{"formula": "hcp Ti", "xc": "r²SCAN, quasi-harmonic to first order", "r2SCAN-calculated average linear thermal expansivity at T = 300 K [10⁻⁶/K]": 7.5, "average linear thermal expansion coefficient from 300 to 1000 K calculated with r2SCAN [10⁻⁶/K]": 8.2, "thermodynamic Gruneisen parameter γth at T = 300 K from the r2SCAN meta-GGA": 1.15, "constant-volume thermal pressure coefficient at 300 K from the r2SCAN functional [MPa/K]": 2.61, "experiment": "linear thermal expansion coefficient 8.4 10⁻⁶/K (hcp, 293 to 313 K), Grüneisen parameter 1.2"}
{"formula": "TaBSe", "sg": "R-3m", "xc": "r²SCAN+rVV10, quasi-harmonic to first order", "r2SCAN-calculated average linear thermal expansivity at T = 300 K [10⁻⁶/K]": 6.5, "average linear thermal expansion coefficient from 300 to 1000 K calculated with r2SCAN [10⁻⁶/K]": 7.5, "thermodynamic Gruneisen parameter γth at T = 300 K from the r2SCAN meta-GGA": 0.50, "constant-volume thermal pressure coefficient at 300 K from the r2SCAN functional [MPa/K]": 1.10, "αa (300 K, r2SCAN) [10⁻⁶/K]": 6.0, "r2SCAN b-axis CTE at 300 K [10⁻⁶/K]": 6.0}
{"formula": "ZrNbC2", "sg": "R-3m", "xc": "r²SCAN, quasi-harmonic to first order", "r2SCAN-calculated average linear thermal expansivity at T = 300 K [10⁻⁶/K]": 6.2, "average linear thermal expansion coefficient from 300 to 1000 K calculated with r2SCAN [10⁻⁶/K]": 7.3, "thermodynamic Gruneisen parameter γth at T = 300 K from the r2SCAN meta-GGA": 1.89, "constant-volume thermal pressure coefficient at 300 K from the r2SCAN functional [MPa/K]": 4.90}
{"formula": "Sc2Ti2O7", "sg": "C2/m", "xc": "r²SCAN, quasi-harmonic to first order", "r2SCAN-calculated average linear thermal expansivity at T = 300 K [10⁻⁶/K]": 2.6, "average linear thermal expansion coefficient from 300 to 1000 K calculated with r2SCAN [10⁻⁶/K]": 4.0, "thermodynamic Gruneisen parameter γth at T = 300 K from the r2SCAN meta-GGA": 0.48, "constant-volume thermal pressure coefficient at 300 K from the r2SCAN functional [MPa/K]": 1.12}
{"formula": "spinel ZnCo2O4", "xc": "r²SCAN, quasi-harmonic to first order", "r2SCAN-calculated average linear thermal expansivity at T = 300 K [10⁻⁶/K]": 4.9, "average linear thermal expansion coefficient from 300 to 1000 K calculated with r2SCAN [10⁻⁶/K]": 6.6, "thermodynamic Gruneisen parameter γth at T = 300 K from the r2SCAN meta-GGA": 1.08, "constant-volume thermal pressure coefficient at 300 K from the r2SCAN functional [MPa/K]": 3.29}
{"formula": "LaBO3", "sg": "Pnma", "xc": "r²SCAN+rVV10, quasi-harmonic to first order", "r2SCAN-calculated average linear thermal expansivity at T = 300 K [10⁻⁶/K]": 11.1, "thermodynamic Gruneisen parameter γth at T = 300 K from the r2SCAN meta-GGA": 1.61, "constant-volume thermal pressure coefficient at 300 K from the r2SCAN functional [MPa/K]": 3.63, "αa (300 K, r2SCAN) [10⁻⁶/K]": 20.3, "r2SCAN b-axis CTE at 300 K [10⁻⁶/K]": 7.3, "c-axis CTE at 300 K (r2SCAN) [10⁻⁶/K]": 5.7}
{"formula": "La2Au3Sb", "sg": "Pmm2", "xc": "r²SCAN+rVV10, quasi-harmonic to first order", "r2SCAN-calculated average linear thermal expansivity at T = 300 K [10⁻⁶/K]": 12.1, "average linear thermal expansion coefficient from 300 to 1000 K calculated with r2SCAN [10⁻⁶/K]": 12.1, "thermodynamic Gruneisen parameter γth at T = 300 K from the r2SCAN meta-GGA": 1.68, "constant-volume thermal pressure coefficient at 300 K from the r2SCAN functional [MPa/K]": 2.73}
{"formula": "KSr2BiF8", "sg": "I4/mmm", "xc": "r²SCAN, quasi-harmonic to first order", "r2SCAN-calculated average linear thermal expansivity at T = 300 K [10⁻⁶/K]": 20.6, "thermodynamic Gruneisen parameter γth at T = 300 K from the r2SCAN meta-GGA": 1.77, "constant-volume thermal pressure coefficient at 300 K from the r2SCAN functional [MPa/K]": 4.09}